First-principles data

## Br6 Ge1 Na2 Sn1 (space group R3, no. 146), 119Sn Mössbauer spectrum
r2SCAN+rVV10 results
Sn Mössbauer shift δ (w.r.t. CaSnO$_3$ or SnO$_2$): 3.92 mm/s
quadrupole splitting ΔE$_Q$ of Sn: 0.59 mm/s
electric field gradient (EFG) V$_{zz}$ at tin nuclei: -7.07 ×10²¹ V/m²
electric field gradient asymmetry η at the tin nucleus: 0.00

## Ca2 Sn3 Zn6 (space group P-62m, no. 189), 119Sn Mössbauer spectrum
r2SCAN results
Sn Mössbauer shift δ (w.r.t. CaSnO$_3$ or SnO$_2$): 1.81 mm/s
quadrupole splitting ΔE$_Q$ of Sn: 0.54 mm/s
electric field gradient (EFG) V$_{zz}$ at tin nuclei: -6.02 ×10²¹ V/m²
electric field gradient asymmetry η at the tin nucleus: 0.75

## HfFeSn (space group Cmcm), 119Sn Mössbauer spectrum
r2SCAN results
Sn Mössbauer shift δ (w.r.t. CaSnO$_3$ or SnO$_2$): 1.49 mm/s
quadrupole splitting ΔE$_Q$ of Sn: -0.95 mm/s
electric field gradient (EFG) V$_{zz}$ at tin nuclei: 10.2 ×10²¹ V/m²
electric field gradient asymmetry η at the tin nucleus: 0.92

## Au2 Pd9 Sn1 (space group P4/mmm, no. 123), 119Sn Mössbauer spectrum
r2SCAN results
Sn Mössbauer shift δ (w.r.t. CaSnO$_3$ or SnO$_2$): 1.48 mm/s
quadrupole splitting ΔE$_Q$ of Sn: 0.26 mm/s
electric field gradient (EFG) V$_{zz}$ at tin nuclei: -3.18 ×10²¹ V/m²
electric field gradient asymmetry η at the tin nucleus: 0.00

## MgPdInSn (space group P3m1), 119Sn Mössbauer spectrum
r2SCAN results
Sn Mössbauer shift δ (w.r.t. CaSnO$_3$ or SnO$_2$): 1.96 mm/s
quadrupole splitting ΔE$_Q$ of Sn: -0.10 mm/s

## Si2 Sn2 Y3 (space group C2/m, no. 12), 119Sn Mössbauer spectrum
r2SCAN results
Sn Mössbauer shift δ (w.r.t. CaSnO$_3$ or SnO$_2$): 1.88 mm/s
quadrupole splitting ΔE$_Q$ of Sn: 1.14 mm/s
electric field gradient (EFG) V$_{zz}$ at tin nuclei: -13.7 ×10²¹ V/m²
electric field gradient asymmetry η at the tin nucleus: 0.21

## Ti3SnC2 MAX phase (space group P63/mmc), 119Sn Mössbauer spectrum
r2SCAN results
Sn Mössbauer shift δ (w.r.t. CaSnO$_3$ or SnO$_2$): 2.04 mm/s
quadrupole splitting ΔE$_Q$ of Sn: 2.42 mm/s
electric field gradient (EFG) V$_{zz}$ at tin nuclei: -29.1 ×10²¹ V/m²
electric field gradient asymmetry η at the tin nucleus: 0.00

## K2SnGeCl6 (space group R3), 119Sn Mössbauer spectrum
r2SCAN+rVV10 results
Sn Mössbauer shift δ (w.r.t. CaSnO$_3$ or SnO$_2$): 3.80 mm/s
quadrupole splitting ΔE$_Q$ of Sn: 0.72 mm/s
electric field gradient (EFG) V$_{zz}$ at tin nuclei: -8.67 ×10²¹ V/m²
electric field gradient asymmetry η at the tin nucleus: 0.00